DFT (PBEsol) gives Ag2MgGeS4 (I-42m) (remark: doubtful) an average high-frequency dielectric constant of 8.492 and a polarization-averaged long-wavelength refractive index of 2.914.

SG4 predicts that trigonal HfFr$_2$F$_6$ (P$\bar{3}$m1) has a calculated min. direct gap of 6.931 eV.

r2SCAN meta-GGA gives RuFe2ZnC (P4/mmm) (at 5 GPa) a calculated E$_g$ of 0.0 eV.

DFT (PBEsol) predicts that orthorhombic AlB$_3$N$_2$P$_2$ (Pmm2) has a density of states within about 0.2 eV of the Fermi energy of 0.165 states/eV per atom.

HSE06 hybrid DFT predicts that trigonal Fe$_2$Si (P$\bar{3}$m1) (+0.8% strain applied along the [0001] axis) has a density of states within about 0.2 eV of the Fermi energy of 0.333 states/eV per atom, a degree of spin polarisation around E$_F$ of -23.61 % and a highest spin moment of any atom of 2.983 μ_B.

DFT (PBEsol) predicts that cubic IrMnMoGe (F$\bar{4}$3m) (remark: doubtful) has a total magnetic moment per atom of 0.5 μB/atom.

DFT (PBEsol) predicts that monoclinic Ag$_4$SiGeSe$_2$Te$_4$ (Cm) has a volume of 28 Å3/atom.

optB88-vdW predicts that Mo3Pt5 (P4/mmm) has a volume of 16 Å3/atom.

DFT (PBEsol) predicts that tetragonal NbHf$_2$LuO$_8$ (I$\bar{4}$m2) has an orientationally averaged effective hole mass (harmonic average) of 3.948 mₑ.

r2SCAN meta-GGA gives cubic SnCoMnTi (F$\bar{4}$3m) a lattice parameter along the a axis of 6.023 Å, a crystal density of 8.525 g cm⁻³ and an average nearest-neighbour interatomic distance of 2.608 Å.

DFT-LDA predicts that Mg2TiO4 (Imma) (-2.4% biaxial strain in the (010) plane) has a calculated min. direct gap of 3.446 eV.

HSE06+D3 gives triclinic C$_5$H$_4$As$_2$O$_3$Se$_2$ (P$\bar{1}$) (at 2 GPa) a volume of 14 Å3/atom.

optB86b-vdW gives Fe2Pt (P-3m1) (at 20 GPa) a density of states within about 0.2 eV of the Fermi energy of 1.204 states/eV per atom, a degree of spin polarisation around E$_F$ of -67.44 % and a highest spin moment of any atom of 2.662 μ_B.

r2SCAN meta-GGA predicts that triclinic C$_9$F$_5$N (P$\bar{1}$) has an effective mass of electrons of 1.86 mₑ.

DFT (PBEsol) gives Au5BiO5 (C2/m) a formation enthalpy of 0.0 eV per atom.

DD-RSH-CAM predicts that cubic PtLi$_2$Br$_6$ (Fm$\bar{3}$m) has a calculated min. direct gap of 2.828 eV.